wurtzite gallium mononitride in P6_3mc, complex formed by Fe incorporated on the Ga sublattice and Ca incorporated on the Ga sublattice (Fe(Ga)–Ca(Ga)), charge 0, spin 2, about Cs symmetry, nucleus: Ca with 4 N at 2.21 to 2.28 Å, part of the defect, 3.15 Å from the atom with the most spin | HSE (remark: the isotropic part lacks core polarization) | principal ⁴³Ca hyperfine value (smallest in size) -0.48 MHz | principal ⁴³Ca hyperfine value (middle in size) 0.64 MHz | principal ⁴³Ca hyperfine value (largest in size) -0.78 MHz